DFT results

Crystal & Theory & Remark & Valence offset (film less substrate) [eV] & Conduction offset (film less substrate) [eV] \\
\hline
BaSiF6(10-10) [R-3m]/SrZrN2(10-14) [R-3m] interface & r²SCAN+rVV10 with HSE06 band edges & - & -7.02 & 2.15 \\
Ba3Nb2O8(0001) [R-3m]/La2O3(0001) [P-3m1] interface & r²SCAN+rVV10 with HSE06 band edges & - & -0.943 & -0.0268 \\
RbHgF3(100) [Pm-3m]/Ge(100) [Fd-3m] interface & r²SCAN+rVV10 with HSE06 band edges & - & -2.41 & -0.854 \\
Ibam SiS2(110) on P63/mmc MoTe2(0001), fit 2 & r²SCAN+rVV10 with HSE06 band edges & - & -1.80 & 0.868 \\
RbLuS2(0001) [R-3m]/ZnS(0001)A [P6_3mc] [4H polytype] interface & r²SCAN+rVV10 with HSE06 band edges & - & 2.75 & 2.54 \\
Fm-3m BaO(100) on Fd-3m Ge(100), fit 3 & r²SCAN+rVV10 with HSE06 band edges & - & -1.90 & 0.653 \\
TlBiS2(10-14) [R-3m]/YNiSb(110) [F-43m] interface & r²SCAN+rVV10 with HSE06 band edges & - & -0.751 & -0.755 \\
I-42m Zr3GeO8(001) on R-3c TeO3(01-12) & r²SCAN+rVV10 with HSE06 band edges & - & 0.830 & 3.40 \\
GeSb2Te4(0001) [R-3m]/RbSmS2(0001) [R-3m] interface & r²SCAN+rVV10 with HSE06 band edges & 4f levels left out & -0.243 & -3.11 \\
Ag2BaSnS4(001) [I222]/Ca2Sn(100) [Pnma] interface & r²SCAN+rVV10 with HSE06 band edges & - & -0.343 & 0.598 \\
Fm-3m Ba2MgWO6(111) on P63/mmc MoSe2(0001) & r²SCAN+rVV10 with HSE06 band edges & - & 0.0130 & 2.90 \\
P63/mmc AgCoO2(0001) on Pnnm OsSb2(010) & r²SCAN+rVV10 with HSE06 band edges & - & -0.562 & 1.35 \\
Fm-3m MgSe(100) on R-3m CdCN2(01-12), fit 2 & r²SCAN+rVV10 with HSE06 band edges & - & 0.812 & -0.249 \\
GaSb(100) [F-43m]/LiF(100) [Fm-3m] interface & r²SCAN+rVV10 with HSE06 band edges & - & 6.20 & -5.04 \\
R-3m NaTmS2(10-14) on Fm-3m CaF2(110), fit 2 & r²SCAN+rVV10 with HSE06 band edges & 4f levels left out & 4.72 & -1.61 \\
MgO(100) [Fm-3m]/Mg2Si(110) [Fm-3m] interface & r²SCAN+rVV10 with HSE06 band edges & - & -3.34 & 2.81 \\